wurtzite gallium nitride, Mn_Ga-Zn_Ga associate, charge 0, spin 3/2, about Cs symmetry, nucleus: Ga with 4 N at 1.94 to 1.98 Å, 3.18 Å from the atom with the most spin, mean of 2 alike by HSE (remark: the isotropic part lacks core polarization) → ⁶⁹Ga principal hyperfine coupling constant (smallest in magnitude) 11.3 MHz, ⁶⁹Ga A-tensor eigenvalue of intermediate magnitude 11.8 MHz, ⁶⁹Ga A-tensor eigenvalue of largest magnitude 13.7 MHz